Simulation summary

LAK on r²SCAN geometries gives an O atom (bonded to 2 In and 2 Zn; 3.65 Å from the defect) at an O vacancy holding one H (charge +1; as H on metal; the missing O was bonded to 1 In and 3 Zn; nearest metals Zn at 1.9 Å, Zn at 1.9 Å, Zn at 2.3 Å, In at 2.4 Å and Ga at 3.6 Å) in amorphous InGaZnO4 (cooled at 270 K/ps) (remark: such values missed their lab check; a learned potential made the glass) a ¹⁷O QCC (C_Q) of 1.62 MHz. PBEsol ΔSCF on r²SCAN+rVV10 geometries gives an O atom (bonded to Mo) of intact adsorbed MoOCl4 on dehydrated amorphous SiO2 surface exposing strained silicon atoms and bearing 1.4 free OH groups per square nanometer (at a coverage of 0.69/nm²) (remark: its lab check passed, but had no case like this; one small patch, and a learned potential made the glass; the surface is metastable, as it has a lower form; at best metastable, as a reacted form is lower; less sure, as electrons probably drifted into a level that the hole pulls down) an O 1s core-electron binding energy (CEBE) from the adsorbate-free substrate's vacuum level on a scale anchored to one measured line of 538.47 eV and an O 1s binding energy shift relative to the substrate peak of 0.29 eV. r²SCAN predicts that phosphorus impurity at the (11-21)[1-100] symmetric tilt boundary in hexagonal close-packed ruthenium (one solute per 0.84 nm² of boundary area) (remark: this method missed its lab check) has a lowest segregation energy, referenced to a substitutional site in bulk Ru (negative values favour segregation) of -1.17 eV.